According to PET-OMat-S (machine-learned potential), Co<sub>2</sub>HfSi<sub>2</sub> (I4/mmm) (uniaxially strained by +3% along [110], zero transverse strain) has an E(ε) − E(0) of 11.72 meV/atom and a uniaxial stress (+ tensile, − compressive) of 8.918 GPa.
According to HSE06, C<sub>4</sub>H<sub>14</sub>F<sub>2</sub>CoN<sub>2</sub>O<sub>6</sub> (P2<sub>1</sub>/c) has a maximum site-projected spin moment of 2.740 μB.